## hexagonal Cu13Zn3 (P-6m2, #187)
r²SCAN results
mean atoms-in-molecules (AIM) charge on Cu: -0.05 e
mean atoms-in-molecules (AIM) charge on Zn: 0.23 e

## tetragonal Ba2IrPt3Sn4 (P-4m2, #115)
r²SCAN results
mean atoms-in-molecules (AIM) charge on Ba: 1.31 e
mean atoms-in-molecules (AIM) charge on Ir: -1.00 e
mean atoms-in-molecules (AIM) charge on Pt: -1.23 e
mean atoms-in-molecules (AIM) charge on Sn: 0.52 e

## tetragonal AsCeNTc (P4/nmm, #129)
r²SCAN results
mean atoms-in-molecules (AIM) charge on Ce: 1.97 e
mean atoms-in-molecules (AIM) charge on Tc: 0.17 e
mean atoms-in-molecules (AIM) charge on As: -0.70 e
mean atoms-in-molecules (AIM) charge on N: -1.43 e

## triclinic Cl8I3Sb (P-1, #2)
r2SCAN+rVV10 results
mean atoms-in-molecules (AIM) charge on Sb: 2.34 e
mean atoms-in-molecules (AIM) charge on I: 0.46 e
mean atoms-in-molecules (AIM) charge on Cl: -0.46 e

## tetragonal AgBaGeNaS4 (I-4, #82)
r²SCAN results
mean atoms-in-molecules (AIM) charge on Na: 0.85 e
mean atoms-in-molecules (AIM) charge on Ag: 0.39 e
mean atoms-in-molecules (AIM) charge on Ba: 1.53 e
mean atoms-in-molecules (AIM) charge on Ge: 1.44 e
mean atoms-in-molecules (AIM) charge on S: -1.05 e

## MgPd3In3 (R-3m)
r²SCAN results
mean atoms-in-molecules (AIM) charge on Mg: 1.58 e
mean atoms-in-molecules (AIM) charge on Pd: -0.94 e
mean atoms-in-molecules (AIM) charge on In: 0.41 e

## rhombohedral IrNi2Rh2 (R-3m, #166)
r²SCAN results
mean atoms-in-molecules (AIM) charge on Ni: 0.09 e
mean atoms-in-molecules (AIM) charge on Rh: -0.06 e
mean atoms-in-molecules (AIM) charge on Ir: -0.07 e

## PtC4O2N2H10Cl2 (P-1)
r2SCAN+rVV10 results
mean atoms-in-molecules (AIM) charge on N: -0.68 e
mean atoms-in-molecules (AIM) charge on H: 0.19 e
mean atoms-in-molecules (AIM) charge on Pt: 0.74 e
mean atoms-in-molecules (AIM) charge on C: 0.31 e
mean atoms-in-molecules (AIM) charge on O: -0.75 e
mean atoms-in-molecules (AIM) charge on Cl: -0.52 e

## monoclinic RuSnTe (P2_1/c, #14)
r²SCAN results
mean atoms-in-molecules (AIM) charge on Sn: 0.54 e
mean atoms-in-molecules (AIM) charge on Ru: -0.35 e
mean atoms-in-molecules (AIM) charge on Te: -0.19 e

## tetragonal Cl4IRb (I4/mcm, #140)
r2SCAN+rVV10 results
mean atoms-in-molecules (AIM) charge on Rb: 0.87 e
mean atoms-in-molecules (AIM) charge on I: 1.19 e
mean atoms-in-molecules (AIM) charge on Cl: -0.52 e

## triclinic C14H12N2O (P-1, #2)
r2SCAN+rVV10 results
mean atoms-in-molecules (AIM) charge on C: 0.21 e
mean atoms-in-molecules (AIM) charge on H: 0.06 e
mean atoms-in-molecules (AIM) charge on O: -1.14 e
mean atoms-in-molecules (AIM) charge on N: -1.27 e

## KTlMgBr6 (P-31c)
r2SCAN+rVV10 results
mean atoms-in-molecules (AIM) charge on K: 0.86 e
mean atoms-in-molecules (AIM) charge on Tl: 1.18 e
mean atoms-in-molecules (AIM) charge on Mg: 1.71 e
mean atoms-in-molecules (AIM) charge on Br: -0.62 e

## tetragonal CHf2InSc (P4/mmm, #123)
r²SCAN results
mean atoms-in-molecules (AIM) charge on Sc: 1.50 e
mean atoms-in-molecules (AIM) charge on Hf: 1.32 e
mean atoms-in-molecules (AIM) charge on In: -1.71 e
mean atoms-in-molecules (AIM) charge on C: -2.43 e

## Sr2Au3ZnGe4 (P-4m2)
r²SCAN results
mean atoms-in-molecules (AIM) charge on Sr: 1.44 e
mean atoms-in-molecules (AIM) charge on Au: -0.93 e
mean atoms-in-molecules (AIM) charge on Zn: 0.21 e
mean atoms-in-molecules (AIM) charge on Ge: -0.07 e

## tetragonal Ga4YZr (I-4m2, #119)
r²SCAN results
mean atoms-in-molecules (AIM) charge on Y: 1.63 e
mean atoms-in-molecules (AIM) charge on Zr: 1.45 e
mean atoms-in-molecules (AIM) charge on Ga: -0.77 e

## triclinic C10H14B2CdCl4N2O4 (P-1, #2)
r2SCAN+rVV10 results
mean atoms-in-molecules (AIM) charge on N: -1.37 e
mean atoms-in-molecules (AIM) charge on H: 0.34 e
mean atoms-in-molecules (AIM) charge on Cd: 1.23 e
mean atoms-in-molecules (AIM) charge on B: 2.31 e
mean atoms-in-molecules (AIM) charge on C: 0.07 e
mean atoms-in-molecules (AIM) charge on O: -1.45 e

## trigonal Ge6Nb10S (P-31m, #162)
r²SCAN results
mean atoms-in-molecules (AIM) charge on Nb: 0.88 e
mean atoms-in-molecules (AIM) charge on Ge: -1.21 e
mean atoms-in-molecules (AIM) charge on S: -1.47 e

## C24H32Cl4N8O2Pt (P-1)
r2SCAN+rVV10 results
mean atoms-in-molecules (AIM) charge on N: -0.84 e
mean atoms-in-molecules (AIM) charge on H: 0.13 e
mean atoms-in-molecules (AIM) charge on Pt: 1.23 e
mean atoms-in-molecules (AIM) charge on C: 0.20 e
mean atoms-in-molecules (AIM) charge on O: -0.84 e
mean atoms-in-molecules (AIM) charge on Cl: -0.45 e

## Sc2Mg3Zn3 (Pm)
r²SCAN results
mean atoms-in-molecules (AIM) charge on Sc: 1.32 e
mean atoms-in-molecules (AIM) charge on Mg: 1.24 e
mean atoms-in-molecules (AIM) charge on Zn: -2.12 e

## Ti2PdN (P63/mmc)
r²SCAN results
mean atoms-in-molecules (AIM) charge on Ti: 1.52 e
mean atoms-in-molecules (AIM) charge on Pd: -1.17 e
mean atoms-in-molecules (AIM) charge on N: -1.88 e

## Ba3Zn8Al3 (Immm)
r²SCAN results
mean atoms-in-molecules (AIM) charge on Ba: 1.13 e
mean atoms-in-molecules (AIM) charge on Zn: -0.57 e
mean atoms-in-molecules (AIM) charge on Al: 0.39 e

## monoclinic C6H7NO2S (Pc, #7)
r2SCAN+rVV10 results
mean atoms-in-molecules (AIM) charge on C: -0.06 e
mean atoms-in-molecules (AIM) charge on H: 0.20 e
mean atoms-in-molecules (AIM) charge on O: -1.40 e
mean atoms-in-molecules (AIM) charge on N: -1.40 e
mean atoms-in-molecules (AIM) charge on S: 3.19 e

## monoclinic CuO7P2Zn (P2_1/c, #14)
r2SCAN+U results
mean atoms-in-molecules (AIM) charge on Cu: 1.35 e
mean atoms-in-molecules (AIM) charge on Zn: 1.48 e
mean atoms-in-molecules (AIM) charge on P: 3.89 e
mean atoms-in-molecules (AIM) charge on O: -1.52 e

## C12H18O4 (P-1)
r2SCAN+rVV10 results
mean atoms-in-molecules (AIM) charge on C: 0.31 e
mean atoms-in-molecules (AIM) charge on H: 0.06 e
mean atoms-in-molecules (AIM) charge on O: -1.22 e

## monoclinic Cl8CsFe2Tl (C2/m, #12)
r2SCAN+U+rVV10 results
mean atoms-in-molecules (AIM) charge on Cs: 0.90 e
mean atoms-in-molecules (AIM) charge on Tl: 0.81 e
mean atoms-in-molecules (AIM) charge on Fe: 1.61 e
mean atoms-in-molecules (AIM) charge on Cl: -0.62 e

## monoclinic Br8Hg2Sn (C2/m, #12)
r2SCAN+rVV10 results
mean atoms-in-molecules (AIM) charge on Hg: 0.71 e
mean atoms-in-molecules (AIM) charge on Sn: 1.76 e
mean atoms-in-molecules (AIM) charge on Br: -0.40 e

## monoclinic KRbS2SeSi (C2/m, #12)
r2SCAN+rVV10 results
mean atoms-in-molecules (AIM) charge on Rb: 0.83 e
mean atoms-in-molecules (AIM) charge on K: 0.83 e
mean atoms-in-molecules (AIM) charge on Si: 2.56 e
mean atoms-in-molecules (AIM) charge on Se: -1.32 e
mean atoms-in-molecules (AIM) charge on S: -1.45 e

## santite (KB5O6(OH)4·2H2O)
r2SCAN+rVV10 results
mean atoms-in-molecules (AIM) charge on K: 0.90 e
mean atoms-in-molecules (AIM) charge on H: 0.64 e
mean atoms-in-molecules (AIM) charge on B: 2.43 e
mean atoms-in-molecules (AIM) charge on O: -1.51 e

## monoclinic AcBr6Cs2Rb (P2_1/c, #14)
r2SCAN+rVV10 results
mean atoms-in-molecules (AIM) charge on Cs: 0.86 e
mean atoms-in-molecules (AIM) charge on Rb: 0.84 e
mean atoms-in-molecules (AIM) charge on Ac: 2.16 e
mean atoms-in-molecules (AIM) charge on Br: -0.79 e

## trigonal BaGa2Pd2Y (P-3m1, #164)
r²SCAN results
mean atoms-in-molecules (AIM) charge on Ba: 1.25 e
mean atoms-in-molecules (AIM) charge on Y: 1.70 e
mean atoms-in-molecules (AIM) charge on Pd: -1.20 e
mean atoms-in-molecules (AIM) charge on Ga: -0.27 e

## NaTlSr2Cl6 (R3)
r2SCAN+rVV10 results
mean atoms-in-molecules (AIM) charge on Na: 0.89 e
mean atoms-in-molecules (AIM) charge on Tl: 0.74 e
mean atoms-in-molecules (AIM) charge on Sr: 1.63 e
mean atoms-in-molecules (AIM) charge on Cl: -0.82 e

## CaMgPd (Pnma)
r²SCAN results
mean atoms-in-molecules (AIM) charge on Ca: 1.33 e
mean atoms-in-molecules (AIM) charge on Mg: 1.31 e
mean atoms-in-molecules (AIM) charge on Pd: -2.64 e